Calculated properties

r2SCAN run on Ni3PdZn4 (R-3m) finished: minimum nickel–zinc bond distance d_min = 2.44 Å, minimum palladium–zinc bond distance d_min = 2.54 Å
r²SCAN+rVV10 run on C9H8Cl3NO2 (P-1, No. 2) finished: calculated energy band gap = 3.16 eV
r2SCAN run on Sc7SbS5 (Cmcm, No. 63) (remark: metallic, and in good metals electrons carry most of the heat) finished: ratio of bulk modulus to shear modulus = 1.98, longitudinal sound velocity v_L = 6.41 km/s, v_t = 3.53 km/s, Debye sound velocity v_D = 3.93 km/s, Debye temperature θ_D = 438 K, κ_min = 1.0 W/mK
r²SCAN+SOC run on CaV2O6 (C222, No. 21) finished: spin splitting of the valence band = 0.00 meV, spin-orbit-induced spin splitting in the conduction band = 0.00 meV
r2SCAN run on Ac3ZnGe (C2/m, No. 12) finished: DOS at E_F with SOC = 0.78 per eV per atom
r2SCAN run on Ru2NbSi (P4/mmm, No. 123) finished: main component V_zz of the EFG tensor at Ru = -0.92 ×10²¹ V/m², asymmetry parameter of the electric field gradient at Ru = 0.00, Ru NQCC (absolute value) = 10.3 MHz, highest nuclear quadrupole resonance frequency of ruthenium = 3.08 MHz, main component V_zz of the EFG tensor at Nb = 6.62 ×10²¹ V/m², asymmetry parameter of the electric field gradient at Nb = 0.00
r2SCAN run on Ta3Nb2Fe2 (I4/mmm) finished: CIE L* = 83, a* (CIELAB colour) = 0.00, b* = 5, C* = 5
r²SCAN+rVV10 run on CsCeSnSe4 (P21/m, No. 11) finished: calculated energy band gap = 1.00 eV
r2SCAN run on MgBeS2 (P-4m2, No. 115) finished: occupation n_3p per S atom = 5.0, band center ε_3p − E_VBM of occupied S states = -2.03 eV
r2SCAN run on La2Ni2In (P4/mbm, No. 127) finished: second-order elastic constant C11 = 90.2 GPa, second-order elastic constant C12 = 53.7 GPa, second-order elastic constant C13 = 55.6 GPa, second-order elastic constant C33 = 91.2 GPa, second-order elastic constant C44 = 36.4 GPa, second-order elastic constant C66 = 35.1 GPa
r2SCAN run on Sr2Zn4InGa3 (P-4m2) finished: average QTAIM atomic volume of Sr = 19.4 Å^3, average QTAIM atomic volume of Zn = 19.6 Å^3, average QTAIM atomic volume of In = 24.9 Å^3, average QTAIM atomic volume of Ga = 22.6 Å^3
r²SCAN+rVV10 run on RbReO2F4 (P-421m, No. 113) finished: Re NQCC (absolute value) = 1142 MHz, highest nuclear quadrupole resonance frequency of rhenium = 308 MHz, main component V_zz of the EFG tensor at O = 7.92 ×10²¹ V/m², asymmetry parameter of the electric field gradient at O = 0.22, O NQCC (absolute value) = 4.91 MHz, highest nuclear quadrupole resonance frequency of oxygen = 1.46 MHz